Task: estimate the DFT (r2SCAN) result for VP$_2$O$_7$ (Fdd2, No. 43).
Answer: net moment 0.0 μB per atom

Task: estimate the DFT (r2SCAN) result for Na2PtAu3 (R-3m).
Answer: net moment 0.0 μB per atom

Task: estimate the DFT (r2SCAN) result for RhZnAl$_2$ (Fm$\bar{3}$m, No. 225).
Answer: net moment 0.0 μB per atom

Task: estimate the r²SCAN+U result for BiNi2O2(PO4) (Cmcm).
Answer: net moment 0.0 μB per atom

Q: What does r²SCANh give for Cu$_{24}$As$_7$S$_{32}$At (Cm, No. 8)?
A: The net moment is 0.0 μB per atom.

Q: What does r²SCAN+rVV10 give for Cd$_3$I$_5$ (P$\bar{3}$m1, No. 164)?
A: The net moment is 0.0 μB per atom.

Q: What does DFT (r2SCAN) give for YAu3Zn2 (Cmmm)?
A: The net moment is 0.0 μB per atom.

Q: What does r²SCAN+rVV10 give for Ta11Pd20Hg8 (Imm2)?
A: The net moment is 0.0 μB per atom.

Task: estimate the r²SCANh result for Cu16Zn7SnGe8S32 (P-4).
Answer: net moment 0.0 μB per atom

Task: estimate the DFT (r2SCAN) result for Lu5W2N5 (I4/mmm).
Answer: net moment 0.0 μB per atom

Task: estimate the r²SCANh result for AgPH$_2$S (P2, No. 3).
Answer: net moment 0.0 μB per atom

Task: estimate the r²SCAN+rVV10 result for WMoSe$_4$ (Ama2, No. 40).
Answer: net moment 0.0 μB per atom

Task: estimate the DFT (r2SCAN) result for Cu11Hg4Ge5Te20 (I-42m).
Answer: net moment 0.0 μB per atom

Q: What does DFT (PBEsol) give for La3Co4Si2B2Br (I-4m2)?
A: The net moment is 0.0 μB per atom.

Task: estimate the DFT (r2SCAN) result for ScTcN2 (Pnma).
Answer: net moment 0.0 μB per atom

Task: estimate the DFT (r2SCAN) result for Na$_2$CaAl$_2$SiO$_4$(PO$_4$)$_2$ (Cc, No. 9).
Answer: net moment 0.0 μB per atom